CdI2-type silicon disulfide in P$\bar{3}$m1, #164, orbitals: S Si; r²SCAN+D3; exfoliation energy: 20.2 meV/Å^2; proportion of sulfur s states at the top of the valence band of a free-standing single layer: 0.00 %; proportion of sulfur p states at the top of the valence band of a free-standing single layer: 93 %; proportion of silicon s states at the top of the valence band of a free-standing single layer: 0.00 %; proportion of silicon p states at the top of the valence band of a free-standing single layer: 4 %; proportion of sulfur s states at the bottom of the conduction band of a free-standing single layer: 2 %